DFT results

Calculations on the reaction 1/2 [CoCl2]2(g) + 5/3 SiH3CH3(g) → CoSi(s) + 2/3 SiCl3CH3(g) + 5/2 H2(g) + CH3(g) with ωB97M-V with measured sublimation enthalpies and rev-vdW-DF2's formation energy of the solid (remark: this method missed its lab check) yield a reaction enthalpy at 298 K of -1.26 eV.
Calculations on a slab model of the tetragonal ZrO2 (001) surface (P42/nmc, free-standing, 6 cation layers) (Miller indices referred to a 3.6 × 3.6 × 5.2 Å cell, under -3% biaxial strain, clean surfaces) with r2SCAN+rVV10 (remark: this method missed its lab check) yield a percentage change from bulk in the separation of cation layers 1 and 2 (labelled from the surface inwards, mean of upper and lower faces) of 2.0 %, a percentage change from bulk in the separation of cation layers 2 and 3 (labelled from the surface inwards, mean of upper and lower faces) of 0.9 % and a percentage change from bulk in the separation of cation layers 3 and 4 (labelled from the surface inwards, mean of upper and lower faces) of 0.6 %.